Compound, Case, Theory, Remark, Result
bond scission of adsorbed CH₂C(CH₂)OH that gives CH₂C(CH)OH* and H* on iridium (111), -, harmonic transition-state theory on optB88-vdW//rev-vdW-DF2, the same calculation in rev-vdW-DF2 missed its lab check on barriers, "log10 of the forward rate constant in s⁻¹ (200 °C) 6.5; log10 of the forward rate constant in s⁻¹ (300 °C) 7.6; log10 of the forward rate constant in s⁻¹ (400 °C) 8.4; log10 of the backward rate constant in s⁻¹ (300 °C, per site at unit coverages) 6.9"
decomposition of adsorbed CH₃C(C)CH to adsorbed CH₃CCH and adsorbed atomic carbon on Al/Sc-terminated Al₃Sc(111), -, harmonic transition-state theory on rev-vdW-DF2, this method missed its lab check on barriers, log10 of the forward rate constant in s⁻¹ (200 °C) -2.0; log10 of the forward rate constant in s⁻¹ (300 °C) 0.6; log10 of the forward rate constant in s⁻¹ (400 °C) 2.4
surface step Ti(CH₂)(ads) → Ti(ads) + CH₂(ads) on TiN(100) with mixed N/Ti termination, -, harmonic transition-state theory on rev-vdW-DF2, this method missed its lab check on barriers, "log10 of the forward rate constant in s⁻¹ (200 °C) -8.3; log10 of the forward rate constant in s⁻¹ (300 °C) -4.8; log10 of the forward rate constant in s⁻¹ (400 °C) -2.5; log10 of the backward rate constant in s⁻¹ (300 °C, per site at unit coverages) 10.6"
reaction Ru(Me-amd)(CO)2* → Ru(CO)2* + Me-amd* on Ru(10-11), "Me-amd: N,N'-dimethylacetamidinate", harmonic transition-state theory on r2SCAN+rVV10//rev-vdW-DF2, the same calculation in rev-vdW-DF2 missed its lab check on barriers, "log10 of the forward rate constant in s⁻¹ (200 °C) 7.6; log10 of the forward rate constant in s⁻¹ (300 °C) 8.6; log10 of the forward rate constant in s⁻¹ (400 °C) 9.2; log10 of the backward rate constant in s⁻¹ (300 °C, per site at unit coverages) 3.2"
dissociation of adsorbed BHOC(CH₃)(CHC(CH₃)(O)) into acac* and BH* on Mo(321), acac: acetylacetonate, harmonic transition-state theory on rev-vdW-DF2, this method missed its lab check on barriers, "log10 of the forward rate constant in s⁻¹ (200 °C) 8.9; log10 of the forward rate constant in s⁻¹ (300 °C) 9.6; log10 of the forward rate constant in s⁻¹ (400 °C) 10.1; log10 of the backward rate constant in s⁻¹ (300 °C, per site at unit coverages) 6.1"
CuO(hfac)* → CuO* + hfac* on the Cu(111) surface, hfac: hexafluoroacetylacetonate, harmonic transition-state theory on RPBE//rev-vdW-DF2, -, "log10 of the forward rate constant in s⁻¹ (200 °C) 1.5; log10 of the forward rate constant in s⁻¹ (300 °C) 3.5; log10 of the forward rate constant in s⁻¹ (400 °C) 4.9; log10 of the backward rate constant in s⁻¹ (300 °C, per site at unit coverages) 12.6"
the reaction SiClI* → SiI* + Cl* on Si-terminated tetragonal MoSi2(112), -, harmonic transition-state theory on optB88-vdW//rev-vdW-DF2, the same calculation in rev-vdW-DF2 missed its lab check on barriers, log10 of the forward rate constant in s⁻¹ (200 °C) 9.3; log10 of the forward rate constant in s⁻¹ (300 °C) 9.8; log10 of the forward rate constant in s⁻¹ (400 °C) 10.2
reaction Co(acac)2* → Co(acac)* + acac* on Si-terminated CoSi2(111), acac: acetylacetonate, harmonic transition-state theory on rev-vdW-DF2, this method missed its lab check on barriers; DFT didn't follow the whole path, "log10 of the forward rate constant in s⁻¹ (200 °C) 8.2; log10 of the forward rate constant in s⁻¹ (300 °C) 9.3; log10 of the forward rate constant in s⁻¹ (400 °C) 10.0; log10 of the backward rate constant in s⁻¹ (300 °C, per site at unit coverages) -0.8; log10 of the reaction probability per collision from the gas (300 °C) 0.0"